First-principles data

With r²SCAN ΔSCF on r²SCAN+rVV10 geometries, we obtain for a surface Al atom (bonded to 3 N and F; 1.8 Å below the adsorbate-free surface's top heavy atom) beside reacted AlMe2Cl (split into C2H6Al (on Al and F) and Cl (on Al)) on AlN(0001) slab with three F adatoms per four first-layer Al atoms (1.00 nm⁻² coverage) (remark: its lab check passed, but had no case like this; the slab has an unscreened polarization field; the slab's own field lowers the top's lines by roughly 0.55 eV against the substrate's; other products may be lower) an Al 2p3/2 core-level shift with respect to the substrate line of 0.90 eV and an initial-state part of BE(Al 2p3/2) − BE(substrate Al 2p3/2) of 0.62 eV. Calculations on gaseous Ga(EtCp)Me2 (name: (ethylcyclopentadienyl)dimethylgallium) with binary-encounter-Bethe (BEB) theory on Hartree-Fock orbitals with an ωB97M-V threshold (remark: not checked against measurements) yield a Maxwellian EII rate coefficient at kT_e = 2 eV of 9.8e-16 m³/s, a Maxwellian EII rate coefficient at kT_e = 3 eV of 6.3e-15 m³/s, a Maxwellian EII rate coefficient at kT_e = 5 eV of 3.6e-14 m³/s and a Maxwellian EII rate coefficient at kT_e = 10 eV of 1.8e-13 m³/s. Calculations on the Ga-vacancy pair (Ga_In–Va_O) in bixbyite In2O3 [Ia-3, #206] (q = +2, 6-fold coordinated In site, host In–O bond lengths 2.13–2.23 Å) with r2SCAN yield a Bader charge on a single O atom at 1.8 Å from the defect centre of -1.28 e, a Bader charge on a single O atom at 1.9 Å from the defect centre of -1.28 e, a Bader charge on a single O atom at 2.0 Å from the defect centre of -1.28 e, a Bader charge on a single O atom at 2.7 Å from the defect centre of -1.28 e, an In Bader charge averaged over 3 atoms located 2.8 Å from the center of the defect of 1.86 e and a Bader charge on a single O atom at 3.1 Å from the defect centre of -1.30 e. Calculations on the gas-phase reaction SiCl(OiPr)3 → SiCl(OiPr)2 + OiPr with a collision-limit estimate on ωB97M-V//PBE0-D3(BJ) (remark: not checked against measurements) yield an upper-bound log10 k(p→∞) at 200 °C, with k in s⁻¹ of -37.0, an upper-bound log10 k(p→∞) at 300 °C, with k in s⁻¹ of -26.8 and an upper-bound log10 k(p→∞) at 400 °C, with k in s⁻¹ of -19.7. Calculations on a Ga atom (neighbours O at 1.83, 1.88 and 1.95 Å; nearest metal Zn at 3.04 Å; 1.77 Å from the defect) with the most spin in its sphere at an O vacancy (charge +1; the missing O was bonded to 3 Ga; nearest metals Ga at 1.8 Å, Ga at 2.4 Å, Ga at 2.8 Å, Ga at 2.9 Å and Ga at 3.1 Å) in amorphous indium gallium zinc oxide with an atomic ratio of In:Ga:Zn = 1:4:1 with HSE06 on r²SCAN geometries (remark: not checked against measurements; a learned potential made the glass; this method's Ga and In couplings were 30 to 70% too small in two measured radicals; the isotropic part lacks core polarization; this form is never the stable one in HSE06) yield an isotropic hyperfine coupling a_iso of gallium-69 of 3105 MHz, a ⁶⁹Ga principal hyperfine coupling (smallest in magnitude) of 3021 MHz, an intermediate-magnitude principal value of the ⁶⁹Ga hyperfine tensor of 3023 MHz and a ⁶⁹Ga hyperfine coupling Azz (largest-magnitude principal value) of 3272 MHz. With r²SCAN+rVV10, we obtain for a surface Co atom (bonded to 7 Si, and to C of the adsorbate; 1.2 Å below the adsorbate-free surface's top heavy atom) beside intact adsorbed W(CO)6 on bare CoSi2(111) slab whose topmost trilayer is Si–Co–Si (0.91 nm⁻² coverage) (remark: partly dissociated, with a bond stretched by over 18%; at best metastable, as a reacted form is lower) a minimum Co–Si bond length of 2.19 Å, a max. Co-Si bond distance of 2.42 Å and a Co–C(ads) bond length of 2.01 Å. With RPBE//r²SCAN+rVV10, we obtain for the reaction Al* + 3 F* + 3 SiBr4(g) → Al vacancy + AlBr3(g) + 3 SiFBr3(g) at a top Al atom (originally bonded to 3 O and 3 F) on fluorinated alpha-Al2O3(0001), 15.3 F/nm² (surface unit cell of 1.37 nm²) (remark: r2SCAN+rVV10 missed its lab check on which materials etch) an overall ΔE per removed atom of 1.67 eV. Calculations on Ta(HF)N on N-terminated ε-TaN(10-11) with rev-vdW-DF2 (remark: some starts fell apart, so it may be short-lived) yield a closest Ta(ads)–N(surf) contact of 2.04 Å, a shortest bond from adsorbate Ta to surface Ta of 2.82 Å, a closest N(ads)–Ta(surf) contact of 2.02 Å, a length of the Ta–F bond in the adsorbed state of 2.29 Å, a length of the F–H bond in the adsorbed state of 1.02 Å and a length of the Ta–N bond in the adsorbed state of 1.90 Å.